DFT results

Calculations on amorphous Ge50Ti31Si19 oxide with DFT-r2SCAN (remark: a learned potential made the glass) yield a static relative permittivity ε_r of 8.06.
Calculations on amorphous SiO2-Al2O3-TiO2-B2O3 (molar ratio 81.5:5.4:9.8:3.3) with DFT-r2SCAN (remark: a learned potential made the glass) yield a static relative permittivity ε_r of 4.54.
Calculations on amorphous ZrO2-La2O3-Y2O3-HfO2 (molar ratio 47.1:18.3:12.4:22.2) with r²SCAN with HSE06's shift (remark: a learned potential made the glass) yield a computed E_g (Tauc) of 5.28 eV and a RI at 633 nm of 2.090.
With DFT-r2SCAN, we obtain for amorphous Ta35La34Hf31 oxide (remark: a learned potential made the glass) a static relative permittivity ε_r of 20.1.
With DFT-r2SCAN, we obtain for amorphous Al0.74Hf0.26O1.13N0.34 (remark: a learned potential made the glass) a static relative permittivity ε_r of 12.3.
Calculations on amorphous Zr0.53Hf0.47O2 with r²SCAN with HSE06's shift (remark: a learned potential made the glass) yield a computed E_g (Tauc) of 5.20 eV and a RI at 633 nm of 2.141.
With r²SCAN+rVV10, we obtain for amorphous Si62La38 oxide (remark: a learned potential made the glass) a ρ of 4.139 g/cm^3, a tensile modulus of 75.7 GPa, a mean cation coordination number of 5.27, a mean bond distance of 2.097 angstrom and a formation energy per atom of -3.31 eV atom⁻¹.
Calculations on amorphous Te57Ge29Si14 with DFT-r2SCAN (remark: a learned potential made the glass) yield a static relative permittivity ε_r of 19.9.
Calculations on amorphous Sn0.53Zn0.3In0.17O1.615 with r²SCAN with HSE06's shift (remark: a learned potential made the glass) yield a RI at 633 nm of 2.092.
With r²SCAN with HSE06's shift, we obtain for amorphous Se30Ge29Sb24As17 (remark: a learned potential made the glass) a RI at 1550 nm of 4.272.
Calculations on amorphous Te60Ge18Si16Sn6 with r²SCAN+rVV10 (remark: a learned potential made the glass) yield a ρ of 4.979 g/cm^3, a tensile modulus of 21.4 GPa, a mean coordination number (MCN) of 2.76, a mean bond distance of 2.652 angstrom and a formation energy per atom of 0.00861 eV atom⁻¹.
Calculations on amorphous B7N31Si62 (density 2.589 g/cm³) with r²SCAN+rVV10 (remark: a learned potential made the glass) yield a tensile modulus of 164 GPa, a mean coordination number (MCN) of 3.65, a mean bond distance of 2.017 angstrom, a formation energy per atom of -0.384 eV atom⁻¹ and a hydrostatic stress (compression positive) of -0.43 GPa.
Calculations on amorphous Te61Sb39 with r²SCAN+rVV10 (remark: a learned potential made the glass) yield a ρ of 5.852 g/cm^3, a tensile modulus of 21.2 GPa, a mean coordination number (MCN) of 2.64, a mean bond distance of 2.892 angstrom and a formation energy per atom of 0.00706 eV atom⁻¹.
Calculations on amorphous Se30S28As21Ge21 with r²SCAN with HSE06's shift (remark: a learned potential made the glass) yield a RI at 1550 nm of 2.499.
Calculations on amorphous Ge40Te31As29 with r²SCAN with HSE06's shift (remark: a learned potential made the glass; this method failed a lab check: Tauc gap, between like materials) yield a computed E_g (Tauc) of 0.425 eV.
Calculations on amorphous ZrO2-SiO2 (41 mol% SiO2, balance ZrO2) with r²SCAN+rVV10 (remark: a learned potential made the glass) yield a ρ of 4.081 g/cm^3, a tensile modulus of 98.2 GPa, a mean cation coordination number of 5.25, a mean bond distance of 1.967 angstrom and a formation energy per atom of -3.34 eV atom⁻¹.